{"formula": "InGaZnO4 (amorphous)", "case": "Ga atom (bonded to 3 O and 1 H; to 4 O without the defect; 1.71 Å from the defect) at an O vacancy holding one H (charge -1; as H on metal; the missing O was bonded to 1 Ga and 2 Zn; nearest metals Ga at 1.8 Å, Zn at 2.1 Å, In at 2.5 Å, Zn at 3.0 Å and Zn at 3.4 Å)", "xc": "LAK on r2SCAN geometries", "remark": "such values missed their lab check; a learned potential made the glass; metals trap two of the electrons, and in HSE06 such forms are almost never as stable as charge +1; includes a lasting rearrangement of the glass", "nuclear quadrupole coupling constant C_Q of ⁷¹Ga [MHz]": -14.5}